NaSeO4 (space group No. 2), fixed NaSO4 cell; PBEsol; optical absorption threshold at 10 per micron 4.389 eV; optical reflectivity at a wavelength of 589 nm 9.598 %; real refractive index (589 nm) 1.898; Im(ñ) at 589 nm 0.000; real refractive index (193 nm) 1.890; Im(ñ) at 193 nm 0.556
Ag2AsOF5 (space group Imm2), +2% biaxial strain in the (001) plane, other dimensions held; r2SCAN; optical absorption threshold at 10 per micron 5.669 eV; optical reflectivity at a wavelength of 589 nm 5.276 %; real refractive index (589 nm) 1.596; Im(ñ) at 589 nm 0.027; real refractive index (193 nm) 1.719; Im(ñ) at 193 nm 0.268